Simulation summary

We ran DFT-LDA on the (010) facet of monoclinic Sc₂AlIn₃N₆ (space group C2/m) (thickness t = 9.5 Å) and found that its calculated Eg^dir is 0.658 eV.